Computed values

anatase TiO2 (I41/amd), Sc on Ti's site, net spin 0 μB at charge +1 and 1 μB at charge 0 / r²SCAN + one-dimensional multiphonon theory with HSE06 coupling (remark: the same atoms are lower as another defect; the spin is unsure; may be a broken-symmetry spin state; the carrier changes its orbital on the way; the host also self-traps holes; from an extrapolated curve; such values missed their lab check badly, and real capture can be far faster) / direct multiphonon capture cross-section at 300 K (hole capture at charge 0) 1.4e-17 cm²
amorphous Ru50Ti50 with one Ru atom replaced by W, mean over sites / r²SCAN (remark: not checked against measurements; a learned potential made the glass) / substitution energy (against bulk W and bulk Ru) 1.17 eV
reaction Mo(CH2CHCH2)Cp(CO)2* → MoCp(CO)2* + CH2CHCH2* on Mo(321) precovered with 1.8 CH2CHCH2 per nm², 1.67 nm² cell / RPBE//rev-vdW-DF2 (remark: the layer rearranges into a higher form than its reference, and a lower one may exist; an adsorbate's ring lies on the surface, and has nearly left its metal; the barrier may be far too high, as the path may not begin at the reactant's lowest pose; the search may have missed a lower arrangement of the layer; the saddle is mainly another motion than the bond's breaking) / activation barrier from the adsorbed reactant 0.65 eV
sapphire (alumina), substitutional Tc on the Al site (Tc_Al), net spin 2 μB at charge +2 and 3 μB at charge +1 / r²SCAN (remark: this method missed its lab check) / transition level above valence band (+2/+1) 0.51 eV / transition level below conduction band (+2/+1) 6.64 eV
amorphous mixed oxide of indium, gallium and zinc in the atomic proportions 3:1:2, O atom (bonded to 1 In and 2 Ga; 3.93 Å from the defect) at an O vacancy holding one H (charge -1; as H on metal; the missing O was bonded to 3 In; nearest metals In at 1.9 Å, In at 2.2 Å, In at 2.2 Å, Zn at 3.5 Å and Zn at 3.5 Å) / r²SCAN (remark: such values missed their lab check; a learned potential made the glass; it may ionize in a larger cell; metals trap two of the electrons, and in HSE06 such forms are almost never as stable as charge +1; includes a lasting rearrangement of the glass) / quadrupole coupling C_Q of ¹⁷O 4.66 MHz / field-gradient asymmetry η 0.66
wurtzite GaN with Mg on 25% of the cation sites and W on 8.33% of the cation sites, stress-free, one quasi-random Ga32Mg12W4N48 cell, uniform polarization reversal through the layered hexagonal structure / r²SCAN+rVV10 / mean travel of the anions relative to the cations 1.258 Å / effective charge of an anion over its travel -3.00 e
BN (F-43m), Gd on B's site / DD-RSH-CAM (remark: not converged with the cell's size; 4f levels left out) / transition level above valence band (+1/0) 0.79 eV / transition level below conduction band (+1/0) 5.75 eV
indium interstitial in amorphous Zn2SiO4, charge +3, mean over cells / DD-PBE0 on r²SCAN geometries (remark: not checked against measurements; a learned potential made the glass; a lower path may be missing) / barrier to migrate 10 Å from its lowest site 3.10 eV